Calculated properties

[r²SCAN] Ga7Sn6 [R-3m]: nearest-neighbour spacing d(Ga–Ga) = 2.79 Å, Ga–Sn nearest-neighbor distance = 2.93 Å